Na2TaNbO6 [R3] was studied in r²SCAN (remark: doubtful: it includes the strain energy of another functional's geometry), where its mixing energy relative to NaNbO3 and NaTaO3 in the R3c structure equals 3.132 meV per atom.